Formula	Space group	System	Theory	Remark	Density of states within about 0.4 eV of the Fermi level [states/eV per atom]
VW3Ge2Si6	C2/m, no. 12	As-on-Si substitution (next to 1 Ge, 4 Si, 3 V and 2 W), 1 out of 18	DFT (PBE)	-	0.244
Ti6BSi2	P-62m, no. 189	-	DFT (PBEsol)	-	0.724
1T-TaS2	P-3m1	-	optB88-vdW	-	0.485
cesium superoxide (CsO2)	I4/mmm, no. 139	neutral vacancy on the O sublattice, -2% biaxial strain in the (001) plane, 24-atom supercell	AM05	-	1.691
Hf4C3N	Pm-3m, no. 221	P-on-C substitution, 1 out of 12	r2SCAN meta-GGA	doubtful: the k-mesh, or the interpolation on it, may be too coarse	0.179
IrNi3Ge2Si2	Pm	As substituting for Si (6-fold site), 25% As	DFT (PBEsol)	-	0.341
Mg2AuZnSn2	R3m	Pb substituting for Mg (4-fold site), 1 in 8	DFT (PBE)	-	0.287
pyrite-type platinum diantimonide	-	-	DFT (PBEsol)	-	0.175
RuPd4AlI2	I4/mmm, no. 139	neutral vacancy on the Al sublattice, supercell size: 32 atoms	PBE+D3(BJ)	-	0.881
BaAl4	Immm, no. 71	biaxially strained by -3% in the (100) plane	DFT (PBEsol)	-	0.300
theta-tantalum mononitride	-	-	r2SCAN meta-GGA	-	0.037
TaWMo2	P2/m, no. 10	-	DFT (PBE)	-	0.462